formula & symmetry & system & method & remark & result \\
\hline
amorphous SiO$_2$ with 4.1 OH/nm² & - & band of the symmetric Si-C stretch of CH3 bonded to Si (mixed with the motion of the slab's own bonds; symmetric Si-O stretch of O bonded to two Si; one mode per cell) at the reacting site after the step O-H* + SiMe3(NMe2) → O-SiMe2(NMe2)* + CH4, simulation cell of 1.5 nm² & rev-vdW-DF2 & such values missed their lab check in r2SCAN+rVV10; one small patch, and a learned potential made the glass; the product may have lower forms; less sure, as it couples to atoms that were held & harmonic frequency 705 cm^-1 \\
unsupported 6-cation-layer HfO$_2$ (001) slab cleaved from the antipolar Pbca phase & - & indexed on a 10.0 × 5.2 × 5.0 Å cell, bare, doped with 1 La for Hf and 1 interstitial H per 52 Å² cell, dopants in the middle layers & LDA on r2SCAN+rVV10 geometries & not checked against measurements; includes a rearrangement of a face & solution energy with chemical potentials set by H$_2$O, hexagonal La$_2$O$_3$ and monoclinic HfO$_2$ -0.038 eV per La; magnitude of the dopant-induced change in the vacuum potential step across the slab 0.89 eV \\
amorphous In-Ga-Zn-O (In:Ga:Zn = 5:1:6) & - & Ga atom (bonded to 4 O at 1.81 to 1.88 Å), melt-quench model no. 6, without defects & HSE06 on r2SCAN geometries & such values missed their lab check; a learned potential made the glass & C_Q(⁷¹Ga) 11.2 MHz \\
the gas-phase dissociative electron attachment e⁻ + VPhCl3 → VPhCl2 + Cl⁻ & - & - & PBE0-D3(BJ)//ωB97X-D3(BJ) & not checked against measurements & thermodynamic threshold energy at 0 K -0.16 eV \\
(111) face of bare iridium & - & ordered monolayer of the carboxylic acid C12H24O2 (R-COOH → RCOO* + ½ H2, R = undecyl), grafting density 4.49 molecules/nm², 2 per simulation cell & rev-vdW-DF2 & not checked against measurements & substrate workfunction (WF) before SAM deposition 5.78 eV \\
amorphous gallium zinc oxide with an atomic Ga:Zn ratio of 5:1 & - & hydroxyl's O at interstitial H (charge -1; with two electrons trapped on metals) & r2SCAN ΔSCF & a learned potential made the glass; some sites may ionize in a larger cell; some sites aren't minima in HSE06; most sites include a lasting rearrangement of the glass & O 1s XPS BE shift variability between sites (1 SD, n = 36) 0.47 eV \\
W impurity at the coincidence interface of (111)-oriented Cu and (0001)-oriented Ru & - & one solute per 0.72 nm² of interface, lattice-matched at 13:12 surface cells with a 16.1° twist, mismatch strain of -2.7% and -2.7% taken up by Ru & PBEsol & not checked against measurements; an idealized interface, with no sites tried inside the Ru & minimum segregation energy over all sites, relative to a substitutional site in bulk Cu (negative if bound) -1.33 eV \\
Sb_3 cluster on the clean TiC(100) surface & - & minimum-energy configuration found, non-reacted with the surface & r2SCAN+rVV10 & this method missed its lab check & E$_b$/n relative to isolated adatoms (positive = attractive) 0.53 eV; reaction energy for cluster(N) → cluster(N−1) + isolated adatom, all adsorbed 0.49 eV; cohesive energy per atom of the adsorbed cluster, including its bonding to the surface, vs. free atoms (positive = bound) 3.24 eV \\
Pd solute atom at the [1-10]-axis Σ11 symmetric tilt CSL boundary on the (113) plane of fcc Rh & - & A = 0.84 nm² per solute & r2SCAN & only its sign was checked against measurements & change in Griffith work of interfacial separation per solute atom (Rice-Wang, negative if embrittling), solute at the energetically preferred site on either fracture surface -0.47 eV; change in work of separation per unit area (solute at its most stable site on either fracture surface) -0.09 J/m^2 \\
interstitial N$_2$ in low-density a-InGaZnO$_4$ (5.53 g/cm³) & - & mean over sites beside voids & HSE06 (relaxed in HSE06) + transition-state theory with r2SCAN prefactors & a learned potential made the glass; not checked against measurements; a lower hop is often missed; one hop doesn't show how mobile it is & log10 of the hop frequency (s⁻¹) of N$_2$ over its lowest migration barrier at 100 °C, q = 0 -13.9; log10 of the hop frequency (s⁻¹) of N$_2$ over its lowest migration barrier at 250 °C, q = 0 -6.7; log10 of the hop frequency (s⁻¹) of N$_2$ over its lowest migration barrier at 400 °C, q = 0 -2.8 \\
amorphous In-Ga-Zn-O (In:Ga:Zn = 2:1:1) & - & Ga atom (bonded to 4 O; 2.99 Å from the defect) at interstitial H (charge -1; as a hydroxyl; nearest metals Zn at 2.4 Å, Zn at 2.4 Å, Ga at 2.8 Å, In at 2.9 Å and Ga at 3.0 Å) & LAK on r2SCAN geometries & such values missed their lab check; a learned potential made the glass; it may ionize in a larger cell; metals trap two of the electrons, and in HSE06 such forms are almost never as stable as charge +1 & C_Q(⁷¹Ga) 22.1 MHz \\
beta-Ga2O3 & C2/m & P on O's site, on the O site with 3 Ga neighbours at a mean 1.91 Å, net spin 0 μB at charge +3 and 1 μB at charge +2, in a metastable form at charge +3 & HISS & it has rearranged away from the named sites; one charge is never the lowest (negative U); the host also self-traps holes; such values missed their lab check & photon energy of vertical emission on hole capture at charge +2, if radiative 0.78 eV \\
β-Si$_3$N$_4$(0001) with surface densities of 6.0 nm⁻² for NH$_2$ and 6.0 nm⁻² for NH & - & band of the bend of NH bonded to two Si (mixed with the wag of CH2 bonded to C and Si; one mode per cell) at the reacting site after the step N-H* + Si(nPr)(OMe)3 → N-Si(nPr)(OMe)2* + MeOH, simulation cell of 1.5 nm² & r2SCAN+rVV10 & the product may have lower forms & portion of the band attributable to the stated motion 46 % \\
diamond cubic elemental silicon & - & defect pair of substitutional Au and substitutional Se, charge 0, spin 1/2, about Cs symmetry, nucleus: Si with 4 Si at 2.36 to 2.37 Å, 5.9 Å from the atom with the most spin, mean of 2 alike & HSE06 & sensitive to the k-mesh; the isotropic part lacks core polarization & isotropic hyperfine constant a(²⁹Si) -31.5 MHz; silicon-29 dipolar hyperfine coupling constant (A∥ − A$_{iso}$)/2 -4.42 MHz \\
SiH2CH3 adsorbed on Si-terminated tetragonal MoSi2(112) precovered with 5.6 I per nm² & - & 1.24 nm² cell & rev-vdW-DF2 & the layer rearranges into a higher form than its reference, and a lower one may exist; the search may have missed a lower arrangement of the layer & Bader charge on the adsorbate (net) -0.25 e; adsorption-induced work function change -0.16 eV; largest harmonic frequency of the adsorbed species 3035 cm^-1 \\
amorphous indium zinc oxide with an atomic In:Zn ratio of 1:5 & - & Zn atom (bonded to 4 O; 2.39 Å from the defect) at interstitial H (charge +1; as a hydroxyl; nearest metals Zn at 2.4 Å, Zn at 2.4 Å, Zn at 2.5 Å, Zn at 2.8 Å and Zn at 2.8 Å) & HSE06 on r2SCAN geometries & such values missed their lab check; a learned potential made the glass & electric quadrupole interaction constant C_Q(⁶⁷Zn) 26.4 MHz \\
diamond-cubic germanium & Fd-3m, no. 227 & defect pair of substitutional N and the O interstitial, at the measured lattice, charge 0, spin 1/2, about C1 symmetry, nucleus: Ge with 3 Ge at 2.45 Å, with the most spin & r2SCAN on HSE06 geometries & the isotropic part lacks core polarization & isotropic ⁷³Ge hyperfine constant -173 MHz; uniaxial part (A∥ − A$_{iso}$)/2 of the Ge-73 hyperfine tensor -21.9 MHz \\
near-interface Zn_Al in an a-Al$_2$O$_3$/a-InGa$_3$Zn$_2$O$_8$ stack & - & 5.2 Å into the amorphous Al2O3 from interface 1, at a site bonded to 6 O, Fermi level at the VBM of amorphous InGa3Zn2O8, against hcp Zn and fcc Al & HISS & one site in one model; a hybrid's energy for a metal is a doubtful reference; not checked against measurements & E$_{form}$(q = 0) 6.59 eV; E$_{form}$(q = -1) 8.49 eV \\
Al(CH$_3$)$_3$* → Al(CH$_3$)$_2$* + CH$_3$* on Al/Ni-terminated NiAl(110) with 22.4 Ni/nm² preadsorbed & - & A = 0.94 nm² & rev-vdW-DF2 & this method puts whole depositions too far uphill; the surface itself rearranges; the program warned about an electronic state; the layer rearranges into a higher form than its reference, and a lower one may exist; an adsorbed state may be short-lived; the layer rearranges into a lower form than its reference & ΔE$_{rxn}$ (species adsorbed separately) -0.20 eV \\
reaction MoO2(acac)2(g) + Al(CH3)3(g) → Mo(s) + Al(acac)(CH3)2(g) + 1/2 CH3C(O)CHCCH2(g) + 7/2 HCHO(g) & - & acac: acetylacetonate & ωB97M(2) with measured sublimation enthalpies & the same calculation in ωB97M-V missed its lab check & reaction enthalpy at 298 K 3.31 eV \\
Si$_2$Cl$_6$/Cu(100), clean surface & - & intact molecule, surface coverage 0.99 nm^-2 & r2SCAN+rVV10 & at best metastable, as a reacted form is lower in r2SCAN+rVV10 & deformation energy of the surface 0.00 eV; adsorbate deformation energy 0.08 eV; interaction energy of the deformed adsorbate and surface -0.83 eV; non-local dispersion part of the adsorption energy -0.58 eV \\
tetragonal TaP (tantalum monophosphide) & I4$_1$md, no. 109 & isolated 0.57 nm thick (001) slab, 4 atomic planes, different top and bottom terminations (top: Ta), ordered array of 9 Cl adatoms per nm² on the upper surface, at 300 K, current flow in the better-conducting in-plane ⟨100⟩ direction & PBEsol + non-self-consistent spin-orbit coupling on rescaled r2SCAN geometries & not checked against measurements & conductance per unit width in the ballistic limit (Fermi energy shifted by -0.2 eV) 5.71 G₀/nm; conductance per unit width in the ballistic limit (Fermi energy shifted by -0.1 eV) 5.58 G₀/nm; conductance per unit width in the ballistic limit (Fermi energy shifted by +0.1 eV) 5.72 G₀/nm; conductance per unit width in the ballistic limit (Fermi energy shifted by +0.2 eV) 4.68 G₀/nm \\
cubic dysprosium sesquioxide & - & Dy-site Cd, substitutional site 8a, coordination number 6 with O ligands, mean bond length at the site 2.28 Å & r2SCAN with HSE06 band edges & a charge may not be stable; the host's gap may be too narrow; this method missed its lab check; 4f levels left out & (1-/3-) defect level above the top of the valence band 5.35 eV; (1-/3-) defect level below the bottom of the conduction band 0.11 eV \\
TiO$_2$/GeO$_2$ superlattice (rutile phase, (100) stacking) & - & P2/m phase, 5/1 stacking of cation planes, no applied stress, in the undistorted rutile frame & r2SCAN+rVV10 & this method missed its lab check; undoped rutile TiO2 comes out much too soft & soft-mode frequency (E ∥ a) 151 cm^-1; soft-mode fraction of the ionic dielectric tensor component ε$_{ion}$,aa 0.10; fractional soft-mode contribution to ε$_{ion}$ along b 0.17 \\
MgO & Fm-3m & vanadium (V, which isn't a vacancy) on Mg's site, charge +3, atom: Mg with 6 O at 2.04 to 2.16 Å, 3.0 Å from the defect & PBEsol ΔSCF on r2SCAN geometries & such values missed their lab check, which had only other elements; the frozen core may make Mg's shifts 10 to 20% too large & Mg 2p BE shift vs. pristine crystal 1.17 eV \\
amorphous indium gallium oxide with an atomic In:Ga ratio of 2:1 & - & O atom (bonded to 1 In and 2 Ga; 2.50 Å from the defect) at an O vacancy with one H 4.1 Å away (charge -1; as H on metal; the missing O was bonded to 1 In and 2 Ga; the metals nearest to the vacant site are In at 1.6 Å, In at 1.6 Å, In at 2.9 Å, In at 3.2 Å and Ga at 3.5 Å) & r2SCAN & not checked against measurements; a learned potential made the glass; metals trap two of the electrons, and in HSE06 such forms are almost never as stable as charge +1; without the cell's charged background, about 0.2 eV higher per unit of positive charge; with the core hole its sign may differ & initial-state O 1s binding energy relative to the average for oxygen in the defect-free film 0.10 eV; initial-state O 1s core-level binding energy shift relative to the same atom in the defect-free structure -0.45 eV \\
cubic scandium sesquioxide & - & Sc-site Ni, substitutional site 8a, coordination number 6 with O ligands, mean bond length at the site 2.12 Å & r2SCAN with HSE06 band edges & this method missed its lab check on levels & ZPL energy for electron capture by the 0 charge state 3.73 eV; structural relaxation energy after a defect of charge 0 captures an electron 1.12 eV; mean phonon energy E$_{ph}$ for capture of an electron by the 0 charge state 68 meV; lower limit on the Huang–Rhys factor for electron capture by a center of charge 0 16.5; configuration-coordinate crossing-point barrier for electron capture by the 0 charge state 1.51 eV; full width at half maximum of the emission band at 300 K for electron capture at charge 0 0.70 eV \\
hydroxylated monoclinic ZrO$_2$(001) surface bearing 7.5 bridging OH/nm², after 0.9 OH/nm² were substituted by Br & - & cell area 1.07 nm² & r2SCAN+rVV10 & - & number of severed backbonds in the slab cell 0 \\
zinc-blende GaAs & F-43m & N on As's site next to Si on Ga's site, charge 0, spin 1/2, about Cs symmetry & HSE06 & this charge is never the stable one; probably depends on the cell's size & net spin magnetization summed over all As sites 0.38 electrons; net spin magnetization summed over all Ga sites 0.47 electrons; net spin magnetization summed over all N sites 0.07 electrons; net spin magnetization summed over all Si sites 0.10 electrons \\
magnesium-doped BAs (F-43m) with a dopant concentration of 5.7×10²⁰ atoms/cm³ (1.56% of the boron replaced) & - & periodic charge-neutral doping, pristine r2SCAN lattice constants, SOC not included & HSE06 on r2SCAN geometries & not checked against measurements & band-unfolding weight on the Fermi surface 61 %; Mg character of the band at the Fermi surface 2.5 %; replaced-atom character of the undoped band at the Fermi surface 0.7 % \\
amorphous gallium zinc oxide with an atomic Ga:Zn ratio of 1:1 & - & O atom (bonded to 2 Ga and 2 Zn; 2.51 Å from the defect) at interstitial H (charge -1; as H on metal; nearest metals Zn at 1.7 Å, Ga at 1.8 Å, Zn at 2.6 Å, Ga at 2.7 Å and Zn at 2.7 Å) & HSE06 on r2SCAN geometries & such values missed their lab check; a learned potential made the glass; usually not the lowest form at this charge & C_Q(¹⁷O) 3.26 MHz \\
HfZrO$_4$ (hafnium zirconate) & Pc, no. 7 & defect pair of Hf-site W and the H interstitial, polar orthorhombic phase, Hf and Zr in alternate (001) planes, charge -2, spin 1/2, about C1 symmetry, nucleus: Hf with 7 O at 2.03 to 2.31 Å, 3.83 Å from the atom with the most spin & HSE06 & - & N↑ − N↓ in the atom's Voronoi cell 0.001 electrons; atomic d spin population ρ$_d$ (PAW sphere) 0.001 electrons \\